Simulation summary

We ran HSE06 on Sc on Si's site next to a vacancy of C in 4H-SiC (P63mc) (4H polytype, charge -2, spin 1/2, on the hexagonal site of C and the quasi-cubic site of Si, about Cs symmetry, nucleus: Si with 4 C at 1.88 to 1.89 Å, 5.15 Å from the atom with the most spin, mean of 2 alike) (remark: the isotropic part lacks core polarization) and found that its Si-29 contact hyperfine constant is -33.2 MHz and its b(²⁹Si) (A∥ = a + 2b) is -3.36 MHz.

We ran r²SCAN on HSE06 geometries on an Al–Al defect pair (Al_Si–Al_Si) in sinoite (Si2N2O) (charge 0, spin 1, about C1 symmetry, nucleus: Si with 1 O at 1.61 Å and 3 N at 1.71 to 1.73 Å, 1.73 Å from the atom with the most spin) (remark: the isotropic part lacks core polarization) and found that its Si-29 contact hyperfine constant is 14.2 MHz and its b(²⁹Si) (A∥ = a + 2b) is -0.21 MHz.

When C on N's site next to Si on N's site in β-Si3N4 (P63/m) (charge +1, spin 1/2, on the N site with 3 Si at a mean 1.73 Å and the N site with 3 Si at a mean 1.73 Å, about C1 symmetry, nucleus: Si with 3 N at 1.73 to 1.76 Å and 1 C at 1.86 Å, 2.88 Å from the atom with the most spin) is calculated with DD-PBE0 on HSE06 geometries (remark: this charge is never the stable one; the isotropic part lacks core polarization), the Si-29 contact hyperfine constant is -23.9 MHz and the b(²⁹Si) (A∥ = a + 2b) is -1.50 MHz.

When a Ni–B defect pair (Ni_i–B_Si) in Si-I (charge 0, spin 1/2, about Cs symmetry, nucleus: Si with 4 Si at 2.36 to 2.44 Å and 1 Ni at 2.44 Å, 2.44 Å from the atom with the most spin, mean of 2 alike) is calculated with HSE06 (remark: the isotropic part lacks core polarization), the Si-29 contact hyperfine constant is -7.50 MHz and the b(²⁹Si) (A∥ = a + 2b) is -3.37 MHz.

When a S–Hf defect pair (S_O–Hf_Si) in α-quartz SiO2 (P3221) (charge -1, spin 1/2, about C1 symmetry, nucleus: Si with 4 O at 1.60 to 1.62 Å, 4.89 Å from the atom with the most spin) is calculated with HSE06 (remark: this charge is never the stable one; the isotropic part lacks core polarization), the Si-29 contact hyperfine constant is -39.4 MHz and the b(²⁹Si) (A∥ = a + 2b) is -1.75 MHz.

We ran r²SCAN on HSE06 geometries on Y on Si's site in zinc-blende SiGe (F-43m) (an ordered alloy, charge 0, spin 1/2, about Cs symmetry, nucleus: Si with 4 Ge at 2.39 to 2.42 Å and 1 Y at 3.33 Å, 2.39 Å from the atom with the most spin) (remark: sensitive to the k-mesh; the isotropic part lacks core polarization) and found that its Si-29 contact hyperfine constant is -17.1 MHz and its b(²⁹Si) (A∥ = a + 2b) is -1.95 MHz.

When a H–H defect pair (H_i–H_i) in zircon (ZrSiO4) (charge -1, spin 1/2, about C1 symmetry, nucleus: Si with 4 O at 1.61 to 1.64 Å, 3.69 Å from the atom with the most spin) is calculated with DD-PBE0 on HSE06 geometries (remark: this charge is never the stable one; the isotropic part lacks core polarization), the Si-29 contact hyperfine constant is -2.34 MHz and the b(²⁹Si) (A∥ = a + 2b) is -0.61 MHz.

When a Si–Si defect pair (Si_Ga–Si_Ga) in zincblende GaP (F-43m) (charge +1, spin 1/2, about C2v symmetry, nucleus: Si with 4 P at 2.28 to 2.31 Å, part of the defect and with the most spin, mean of 2 alike) is calculated with PBEsol on HSE06 geometries (remark: the isotropic part lacks core polarization), the Si-29 contact hyperfine constant is -270 MHz and the b(²⁹Si) (A∥ = a + 2b) is -9.47 MHz.

When Si on Hf's site next to a vacancy of O in HfZrO4 (Pc) (polar orthorhombic phase, Hf and Zr in alternate (001) planes, charge +1, spin 1/2, on the O site with 2 Hf and 2 Zr at a mean 2.19 Å, about C1 symmetry, nucleus: Si with 5 O at 1.72 to 1.87 Å, part of the defect, 3.79 Å from the atom with the most spin) is calculated with r²SCAN on HSE06 geometries (remark: this charge is never the stable one; the isotropic part lacks core polarization), the Si-29 contact hyperfine constant is -6.35 MHz and the b(²⁹Si) (A∥ = a + 2b) is -0.39 MHz.